compound; symmetry; case; measured; functional; remark; CBM depth below vacuum [eV]
RbH2OF(010); No. 62; 4.1 Å film; -; HISS; doubtful: the cells may differ in a second way, such as a distortion that only some of them made, so their differences needn't come from the stated change; 0.72
NaAlPo2(101); No. 140; 8.0 Å film; -; mBEEF; -; 3.53
PtSnSe; -; thin film exposing the (100) face, about 9 Å thick, with Ge for the outermost Sn; -; PBEsol; -; 4.76
RhBr3; -; 2D sheet; -; PBEsol; -; 4.48
K2MgH3F(010); No. 71; 10.1 Å film; -; PBEsol; -; 1.02
SnGe4C; Cm; (010) surface, 7.6 Å film; -; PBEsol; -; 4.33
BaZrN2; -; (100) film, about 10 Å thick; -; sX-LDA; -; 1.52
Ti2Mo3S10; No. 8; 2D sheet, 1 layer; -; r²SCAN; -; 6.21
Mg2ZnSSe2; Cmc21; (100) surface, 18.5 Å film; -; r²SCAN; -; 3.10
Li2O(001); No. 136; 9.2 Å film; -; SCAN; -; 1.49
Ga2GeTe(110); No. 122; 8.4 Å film; -; r2SCAN+rVV10; -; 4.02
TlPO3(001); No. 14; 18.1 Å film; -; HSE06; -; 2.23
NaRhS2; P-3m1; (11-20) surface, 10.8 Å film; -; HSE12s; -; 4.03
GdInO3(001); No. 62; 8.3 Å film; -; r²SCAN; -; 3.62
Bi3InSb2Te9; -; 2D sheet; -; PBEsol; doubtful; 4.54
Sr2TeBr2; No. 166; 2D sheet, 3 layers; -; optB88-vdW; -; 3.23
α-quartz SiO2(0001); -; 5.5 Å film; SiO2 (amorphous): electron affinity 0.9 eV (298 K); PBEsol+D3(BJ); -; 4.63
Fr2RbNbTe4(100); No. 121; 18.4 Å film; -; PBEsol; doubtful: the cells may differ in a second way, such as a distortion that only some of them made, so their differences needn't come from the stated change; 3.69
HfO2; Pca21; (110) surface, 10.9 Å film; HfO2 (phase not stated): electron affinity 2.7 eV; r²SCAN; -; 1.51
Sn2GeSi(110); No. 122; 6.4 Å film, hydrogen-capped; -; HISS; -; 3.09
pyroxene-type BiGaO3(001); -; 5.0 Å film; -; HSE06; -; 2.30
MgBe2Te3(010); No. 9; 18.9 Å film; -; mBEEF; -; 3.13
LaZrSbO6; P312; (11-20) surface, 10.8 Å film; -; r²SCAN; -; 3.60
HfZrS2Se2; No. 8; 2D sheet, 1 layer; -; rVV10; -; 5.18
Sr2TaN3(001); No. 15; 18.7 Å film; -; r²SCAN; -; 1.87
CdHgTe2(001); No. 62; 6.0 Å film; -; HSE12s; -; 3.83
Sc2InN3(010); No. 59; 9.1 Å film; -; HSE06; -; 2.21
RbScGeCl6(11-20); No. 149; 6.7 Å film; -; HSE06; -; 2.92
TlInF3; C2/m; (110) surface, 12.5 Å film; -; vdW-DF-cx; -; 3.44
CsVS3; -; thin film exposing the (100) face, about 10 Å thick (on the ordered crystal's own axes); -; r²SCAN; doubtful; 4.11
HgTlCl; P4/nmm; (100) surface, 6.5 Å film; -; r²SCAN; -; 3.33
MgCd3S2Te2(010); No. 8; 8.7 Å film; -; PBEsol; -; 3.90